Simulation summary

Pb6S5Se in Pmmm, P substituting for S (site 3 of 3), 1 in 10 by DFT (LDA) -> computed energy separation between the highest filled and lowest empty states 0.000 eV
hexagonal Ga2S3 in P61, As substituting for S (site 1 of 3), 1 in 18 by r²SCAN+D4 (remark: doubtful) -> computed energy separation between the highest filled and lowest empty states 0.496 eV
SrTi₂O₅ in #5, neutral titanium vacancy (site 1 of 3), 48 atoms/cell by DFT-PBEsol -> computed energy separation between the highest filled and lowest empty states 0.908 eV
TiRhCuSn in F-43m by DFT (LDA) -> computed energy separation between the highest filled and lowest empty states 0.031 eV
Cs2AgNbSe4 in C2/c, Sb substituting for Se, 1 in 16 by DFT (r2SCAN) -> computed energy separation between the highest filled and lowest empty states 0.662 eV
LaGaSbBi in C2221, Te substituting for Sb, 25% Te by hybrid DFT (HSE06) -> computed energy separation between the highest filled and lowest empty states 0.000 eV
Hg₇SeTe₆ in #8, neutral mercury-on-tellurium antisite defect (site 4 of 6), 42 atoms/cell by DFT (r2SCAN) -> computed energy separation between the highest filled and lowest empty states 0.000 eV
CsMnO₆At in #149 by HSEsol -> computed energy separation between the highest filled and lowest empty states 1.972 eV, max. atomic spin moment ms 2.895 Bohr magnetons
TaNb₅AsP₅ in #1, selenium at the arsenic position, on 1 of 4 sublattice sites by hybrid DFT (HSE06) -> computed energy separation between the highest filled and lowest empty states 0.000 eV
Na2CuAs in Cmcm, neutral Cu vacancy, 32-atom cell by hybrid DFT (HSE06) -> computed energy separation between the highest filled and lowest empty states 0.000 eV
Sc₂VO₅ in #82, antimony at the vanadium position (4-fold site), on 1 of 5 sublattice sites by hybrid DFT (HSE06) -> computed energy separation between the highest filled and lowest empty states 0.408 eV, total spin magnetic moment of the cell 5 Bohr magnetons, max. atomic spin moment ms 1.225 Bohr magnetons
6H hexagonal perovskite Ba₃SrTa₂O₉, nitrogen at the oxygen position (5-fold site), on 1 of 18 sublattice sites by hybrid DFT (HSE06) -> computed energy separation between the highest filled and lowest empty states 2.161 eV, total spin magnetic moment of the cell 1 Bohr magnetons, max. atomic spin moment ms 0.551 Bohr magnetons